DFT results

compound  system  method  remark  C_Q (e²qQ/h) of ¹⁷O [MHz]
amorphous In-Ga-Zn oxide (In:Ga:Zn = 2:2:1)  O atom (bonded to 2 Ga and 1 Zn; 2.80 Å from the defect) at interstitial H (charge -1; as H on metal; nearest metals Zn at 1.6 Å, In at 1.9 Å, In at 3.0 Å, Zn at 3.3 Å and Zn at 3.3 Å)  HSE06 on r²SCAN geometries  such values missed their lab check; a learned potential made the glass; usually not the lowest form at this charge; includes a lasting rearrangement of the glass  -5.07
amorphous InGaZnO4  O atom (bonded to 1 In, 2 Ga and 1 Zn; 2.59 Å from the defect) at interstitial H (charge -1; as a hydroxyl; nearest metals Ga at 2.4 Å, Ga at 2.5 Å, Ga at 2.7 Å, In at 2.8 Å and Ga at 2.9 Å)  LAK on r²SCAN geometries  such values missed their lab check; a learned potential made the glass; it may ionize in a larger cell; metals trap two of the electrons, and in HSE06 such forms are almost never as stable as charge +1  2.29
amorphous In-Ga-Zn oxide (In:Ga:Zn = 1:1:4)  O atom (bonded to 3 Zn; 3.01 Å from the defect) at an O vacancy holding two H (charge 0; as two H on metals; the missing O was bonded to 4 Zn; nearest metals Zn at 1.9 Å, Zn at 2.0 Å, Zn at 2.1 Å, Zn at 2.1 Å and Zn at 3.7 Å)  LAK on r²SCAN geometries  such values missed their lab check; a learned potential made the glass; includes a lasting rearrangement of the glass  -3.27
amorphous InZnO_x (In/Zn = 5/1)  O atom (bonded to 3 In; 3.66 Å from the defect) at an O vacancy holding one H (charge +1; as H on metal; the missing O was bonded to 4 In and 1 Zn; nearest metals Zn at 1.9 Å, In at 2.4 Å, In at 2.6 Å, In at 2.8 Å and In at 2.8 Å)  LAK on r²SCAN geometries  such values missed their lab check; a learned potential made the glass  5.20
amorphous InGaO_x (In/Ga = 2/1)  O atom (bonded to 4 In at 2.08 to 2.46 Å), defect-free, quenched sample 2  HSE06 on r²SCAN geometries  such values missed their lab check; a learned potential made the glass  3.33
amorphous In2O3  O atom (bonded to 4 In; 2.60 Å from the defect) at an O vacancy holding two H (charge 0; as two H on metals; the missing O was bonded to 4 In; nearest metals In at 1.8 Å, In at 2.4 Å, In at 2.5 Å, In at 3.1 Å and In at 3.7 Å)  HSE06 on r²SCAN geometries  such values missed their lab check; a learned potential made the glass  -2.07
amorphous InGaO_x (In/Ga = 3/1)  O atom (bonded to 3 In and 1 Ga; 2.81 Å from the defect) at interstitial H (charge -1; as H on metal; nearest metals In at 1.9 Å, In at 2.0 Å, Ga at 3.0 Å, In at 3.1 Å and In at 3.4 Å)  HSE06 on r²SCAN geometries  such values missed their lab check; a learned potential made the glass; usually not the lowest form at this charge; includes a lasting rearrangement of the glass  -3.66
a-InGaZnO (In:Ga:Zn = 2:1:2)  O atom (bonded to 3 In and 1 Ga at 1.92 to 2.45 Å), defect-free, quenched sample 1  LAK on r²SCAN geometries  such values missed their lab check; a learned potential made the glass  3.03